{"compound": "LaTbNi2Si4 (011)", "space_group": "Amm2, #38", "method": "RPBE", "RPBE molecular adsorption energy of N2 [eV]": -0.34}